compound & symmetry & system & theory & remark & activation barrier for fluorine vacancy migration in three dimensions [eV] \\
\hline
rhombohedral Al$_2$Be$_3$F$_{12}$ & R$\bar{3}$c, no. 167 & ion: F, by: vacancy, directions: 3 & r2SCAN (on a learned potential's structures, which DFT didn't relax again where its forces were small, with any size correction from that potential's own relaxations) & here with no correction for the supercell's size & 0.82 \\
triclinic Ta$_2$AgF$_{12}$ & P$\bar{1}$, no. 2 & - & r2SCAN+rVV10 (on a learned potential's structures, which DFT didn't relax again where its forces were small, with any size correction from that potential's own relaxations) & here with no correction for the supercell's size & 0.75 \\